DFT results

At the r2SCAN+U level, Sr₃MgCoO₆ [No. 63] shows a volumetric mass density of 4.92 g/cm3 and a decomposition energy ΔE_d (compound minus competing phases) of 69 meV/atom. According to r²SCAN, SrYFe2O5 [P4/mmm] has a volumetric mass density of 5.55 g/cm3, a decomposition energy ΔE_d (compound minus competing phases) of 45 meV/atom and an E_coh of 5.82 eV atom⁻¹. According to r²SCAN, RbHgCl₃ [No. 194] has a volumetric mass density of 4.34 g/cm3, a decomposition energy ΔE_d (compound minus competing phases) of 52 meV/atom and an E_coh of 2.38 eV atom⁻¹. At the r²SCAN level, YMnIr [No. 74] shows a volumetric mass density of 10.36 g/cm3, a decomposition energy ΔE_d (compound minus competing phases) of -14 meV/atom, an E_coh of 5.50 eV atom⁻¹ and a DOS at the Fermi level of 0.63 per eV per atom. At the r2SCAN+U level, Cd₆FeO₈ [No. 139] shows a volumetric mass density of 7.12 g/cm3 and a decomposition energy ΔE_d (compound minus competing phases) of 47 meV/atom. At the r²SCAN level, Cs₃Pd(CN)₃ [No. 189] shows a volumetric mass density of 3.48 g/cm3, a decomposition energy ΔE_d (compound minus competing phases) of 35 meV/atom and an E_coh of 4.73 eV atom⁻¹. According to r2SCAN+rVV10, Tl₂CdSiSe₄ [No. 121] has a volumetric mass density of 6.74 g/cm3, a decomposition energy ΔE_d (compound minus competing phases) of -9 meV/atom and an E_coh of 3.31 eV atom⁻¹. At the r²SCAN level, La2FeWN5 [P4/mmm] shows a volumetric mass density of 8.24 g/cm3, a decomposition energy ΔE_d (compound minus competing phases) of 29 meV/atom and an E_coh of 6.00 eV atom⁻¹. According to r2SCAN+rVV10, LiBaAs [No. 194] has a volumetric mass density of 4.50 g/cm3, a decomposition energy ΔE_d (compound minus competing phases) of -50 meV/atom and an E_coh of 3.49 eV atom⁻¹. At the PBE level, RbGd₂F₇ [No. 127] shows a volumetric mass density of 5.00 g/cm3, a decomposition energy ΔE_d (compound minus competing phases) of 44 meV/atom and an E_coh of 5.41 eV atom⁻¹. At the r2SCAN+rVV10 level, Tl₂Al₄Te₉ [No. 2] shows a volumetric mass density of 5.77 g/cm3, a decomposition energy ΔE_d (compound minus competing phases) of 1 meV/atom and an E_coh of 3.29 eV atom⁻¹. According to r²SCAN, Rb3Ag2Au5 [Cmmm] has a volumetric mass density of 8.67 g/cm3, an E_coh of 2.76 eV atom⁻¹ and a DOS at the Fermi level of 0.19 per eV per atom.